## amorphous SiO2 with 4.1 OH per nm², reaction O-H* + HfCl4 → O-HfCl3* + HCl at a full inhibitor layer of octylphosphonic acid (bound by OctPO3H2 + OH* → PC8H18O3* + H2O; 4.1 per nm²), less one molecule per cell,, 1.45 nm² cell
optB88-vdW//r2SCAN+rVV10 results
remark: not checked against measurements; one patch of a glass that a learned potential made; the reference layer relaxed to a lower form; the slab has a lower form
ΔE_rxn (separated reactants → adsorbed products): -1.22 eV
reaction energy between isolated reactants and isolated products: -1.06 eV

## amorphous HfO2 film surface with an areal OH density of 6.7/nm², tetrakis(dimethylamido)hafnium adsorbed on a full inhibitor layer of 1-hexyne (bound by BuCCH + OH* → C6H9* + H2O; 5.0 per nm²), less one molecule per cell,, 1.19 nm² cell, gas at 10 Pa
transition-state theory on HSE06-D3(BJ)//r2SCAN+rVV10 results
remark: not checked against measurements; one patch of a glass that a learned potential made; with estimated vibrations
log10 θeq of the intact molecule at 250 °C, neglecting reactions: -8.1

## clean (10-10) surface of ruthenium, reaction [C5H14NSi]* + Hf(NMe2)4 → NMe2* + [C5H14NSi]Hf(NMe2)3* (Hf(NMe2)4 = tetrakis(dimethylamido)hafnium) at a full inhibitor layer of (dimethylamino)trimethylsilane (bound by SiMe3(NMe2) → SiC5H14N* + ½ H2; 2.2 per nm²), 0.92 nm² cell
r2SCAN+rVV10 results
remark: not checked against measurements; a structure isn't fully relaxed; crowded by its periodic images; from a constrained structure, not a true saddle; its electronic state is in doubt; r2SCAN+rVV10's magnetism here may be an artefact
activation barrier relative to the adsorbed state: 3.55 eV

## clean (111) surface of copper, reaction Ru(tmm)(CO)3 → Ru(tmm)(CO)2* + CO* (Ru(tmm)(CO)3 = tricarbonyl(trimethylenemethane)ruthenium) at a full inhibitor layer of 1-octanethiol (bound by OctSH → C8H17S* + ½ H2; 6.1 per nm²), 1.48 nm² cell, gas at 10 Pa
transition-state theory on optB88-vdW//r2SCAN+rVV10 results
remark: not checked against measurements; a surface atom is drawn up, over an unknown barrier; an inhibitor lifts off the surface, over an unknown barrier; from a constrained structure, not a true saddle; includes a rearrangement of the surface; the inhibitors move aside, over an unknown barrier; with estimated vibrations
log10(k/s⁻¹) from the adsorbed state at 250 °C: -34.5
log10 of the reactive sticking coefficient at 250 °C: -48.8

## bare TiN(100), reaction [C6H5N]H* + WOCl4 → [C6H5N]WOCl3* + HCl at a full inhibitor layer of aniline (bound by aniline → C6H6N* + ½ H2; 4.5 per nm²), less one molecule per cell,, 1.78 nm² cell, gas at 10 Pa
transition-state theory on rev-vdW-DF2//r2SCAN+rVV10 results
remark: not checked against measurements; an upper limit; with estimated vibrations
log10 of the net rate per site in s⁻¹ at 250 °C, for this reaction in the absence of competing ones: 4.1
log10 of the net rate per site in s⁻¹ at 400 °C, for this reaction in the absence of competing ones: 4.0
log10 of the net rate per site in s⁻¹ at 550 °C, for this reaction in the absence of competing ones: 4.0

## clean (110) surface of molybdenum, reaction MoCl5 → MoCl4* + Cl* at a full inhibitor layer of octylphosphonic acid (bound by OctPO3H2 → PC8H18O3* + ½ H2; 5.9 per nm²), less one molecule per cell,, 1.54 nm² cell
rev-vdW-DF2//r2SCAN+rVV10 results
remark: not checked against measurements; from a constrained structure, not a true saddle; the reference layer relaxed to a lower form; the top may be a constrained point on the way into the layer
transition-state level, with the zero of energy at the separated reactants: 0.97 eV

## amorphous Al2O3 film surface with an areal OH density of 7.2/nm², reaction O-H* + InMe3 → O-InMe2* + CH4 (InMe3 = trimethylindium) at a full inhibitor layer of aniline (bound by aniline + OH* → C6H6N* + H2O; 4.5 per nm²), 1.11 nm² cell, gas at 10 Pa
transition-state theory on ωB97M-V//r2SCAN+rVV10 results
remark: not checked against measurements; one patch of a glass that a learned potential made; the slab has a lower form; with estimated vibrations
log10 of the net rate per site in s⁻¹ at 150 °C, for this reaction in the absence of competing ones: -13.3
log10 of the net rate per site in s⁻¹ at 250 °C, for this reaction in the absence of competing ones: -11.4
log10 of the net rate per site in s⁻¹ at 350 °C, for this reaction in the absence of competing ones: -10.0

## bare W(110), reaction [C6H5N]H* + Zr(NMe2)4 → [C6H5N]Zr(NMe2)3* + HNMe2 (Zr(NMe2)4 = tetrakis(dimethylamido)zirconium) at a full inhibitor layer of aniline (bound by aniline → C6H6N* + ½ H2; 2.7 per nm²), 1.48 nm² cell
rev-vdW-DF2//r2SCAN+rVV10 results
remark: not checked against measurements
transition-state level, with the zero of energy at the separated reactants: 0.19 eV
activation barrier relative to the adsorbed state: 1.04 eV
ΔE_rxn (separated reactants → adsorbed products): -0.77 eV
reaction energy between isolated reactants and isolated products: -0.44 eV

## non-crystalline Si3N4 with 4.3 surface NH2 and 4.3 surface NH per square nanometer, reaction N-H* + Hf(NMe2)4 → N-Hf(NMe2)3* + HNMe2 (Hf(NMe2)4 = tetrakis(dimethylamido)hafnium) at a full inhibitor layer of (3-aminopropyl)triethoxysilane (bound by APTES → SiC9H22NO3* + H*; 1.7 per nm²), 1.16 nm² cell, gas at 10 Pa
transition-state theory on rev-vdW-DF2//r2SCAN+rVV10 results
remark: not checked against measurements; an unconfirmed saddle; its edge-sharing tetrahedra may be unusually reactive; one patch of a glass that a learned potential made; the reference layer relaxed to a lower form; the slab has a lower form; with estimated vibrations
log10(k/s⁻¹) from the adsorbed state at 250 °C: 3.2

## amorphous MoO3 with an OH density of 4.1 nm⁻², as a model of native Mo oxide, reaction O-H* + MoCl5 → O-MoCl4* + HCl at a full inhibitor layer of (dimethylamino)trimethylsilane (bound by SiMe3(NMe2) + H* → SiC3H9* + C2H7N; 2.7 per nm²), less one molecule per cell,, 1.46 nm² cell
r2SCAN+rVV10 results
remark: not checked against measurements; one patch of a glass that a learned potential made
reaction energy between isolated reactants and isolated products: 0.10 eV